First-principles data

Mn<sub>4</sub>Ga<sub>4</sub>Al<sub>3</sub>In (Imm2, orthorhombic) was studied in MACE-MPA-0 (machine-learned potential), where its energy of formation equals -0.16 eV per atom.
Ga<sub>2</sub>B<sub>3</sub>N<sub>3</sub>As<sub>2</sub> (Cm, monoclinic) was studied in r2SCAN+SOC (remark: doubtful: it includes the strain energy of another functional's geometry), where its energy of formation equals -0.10 eV per atom.